Calculated properties

Within HSE06 hybrid DFT, tetragonal NiZnAs in P4/nmm, no. 129 is found to have a calculated energy gap of 0.00 eV. tetragonal KLiO in P4/nmm, no. 129 was studied in AK13 (remark: doubtful), where its hole conductivity effective mass (directional harmonic mean) equals 2.725 m₀. trigonal LiSrCuF6 in P312, no. 149 was studied in WC, where its magnetic moment equals 0.22 μ_B/atom. rhombohedral Nb2GaAl3 in R-3m, no. 166 (at p = 6 GPa) was studied in HSE06 hybrid DFT, where its V/N equals 15.0 Å^3/atom.